Computed values

trigonal O8Si2SnTi (space group P3) was studied in PBE, where its ΔHf equals -2.34 eV atom⁻¹.
The (100) surface of TaWSi4 (space group C2/m) (16.0 Å film) was studied in PBE, where its density of electronic states g(E) within roughly 0.2 eV on either side of the Fermi level equals 0.438 states/eV per atom.
A neutral Li interstitial in Al3N2P (space group Imm2) (30-atom cell) was studied in PBE, where its maximum change in position of a host atom equals 0.271 Å.
Within BLYP, Na2TaNbO6 (space group C2) is found to have an average volume per atom of 14.4 Å^3/atom.
As substituting for S (next to 2 Cd and 2 Zn) in Cd2ZnS3 (space group Imm2) (1 in 15) was studied in r2SCAN, where its unit-cell parameter a equals 4.040 Å, its b equals 12.03 Å, its lattice constant c equals 5.792 Å, its average nearest-neighbor distance at the 4-coordinate dopant site equals 2.511 Å and its change in cell volume per atom equals 0.804 %.
orthorhombic ordered Cd0.75Zn0.25O (space group Pmmm) was studied in r2SCAN, where its density of electronic states g(E) within roughly 0.4 eV on either side of the Fermi level equals 0.020 states/eV per atom.
Within PBEsol, a Ge-for-P substitution (GeP) in monoclinic N3PTi (space group C2/c) (1 in 8) is found to have a theoretical HOMO-LUMO energy gap ΔEHL of 0.000 eV.
Within r2SCAN, orthorhombic AlAs2GaIn2Sb2 (space group Pmm2) (remark: doubtful: it includes the strain energy of another functional's geometry) is found to have an In2GaAlSb4–In2GaAlAs4 mixing energy (Pmm2 endmembers as reference) of 29.49 meV per atom.
The (110) surface plane of tetragonal AgAl2Ti (space group P4/mmm) (8.1 Å film) was studied in PBEsol, where its density of electronic states g(E) within roughly 0.2 eV on either side of the Fermi level equals 0.678 states/eV per atom.
Within r2SCAN, the (110) surface plane of chalcopyrite As2MgSi (10.5 Å film) is found to have a VBM depth below vacuum of 5.40 eV.
Within rev-vdW-DF2, a two-dimensional structure of 1T-HfSe2 (space group P-3m1) (2 layers) is found to have a theoretical energy band gap of 0.41 eV. Experimentally, bulk HfSe2 (CdI2 type, P-3m1) has a band gap of 1.13 eV (indirect, optical absorption).
monoclinic MoNbSi6Ti (space group P2) was studied in r2SCAN, where its density of electronic states g(E) within roughly 0.4 eV on either side of the Fermi level equals 0.305 states/eV per atom.
The (010) surface plane of triclinic BBeLiO3 (space group P-1) (11.9 Å film) was studied in PBEsol, where its theoretical energy band gap equals 4.61 eV.
The (110) surface plane of face-centered cubic Sn (5.1 Å film) was studied in r2SCAN, where its density of electronic states g(E) within roughly 0.2 eV on either side of the Fermi level equals 0.661 states/eV per atom.
A two-dimensional structure of monoclinic ordered SnS1.5Se0.5 (space group Pm) (3 layers) was studied in PBE+D3(BJ), where its mean NN distance equals 2.608 Å, its height difference Δz between the highest and lowest atoms equals 14.94 Å and its average interlayer spacing equals 5.917 Å.
Ti2VC3 (space group Immm) was studied in PET-MAD-S 1.6 (machine-learned potential), where its polycrystalline transverse sound velocity equals 5.643 km/s and its θD from elastic constants equals 868.0 K.